Task: estimate the r²SCAN result for the Se self-interstitial (Seᵢ) in zinc-blende SeZn (F4̄3m) (charge 0, atom: Se with 1 Se at 2.33 Å and 2 Zn at 2.37 to 2.47 Å, part of the defect).
Answer: Bader charge of Se (ground state) -0.47 e and change in the Bader charge of Se (from the perfect crystal) 0.33 e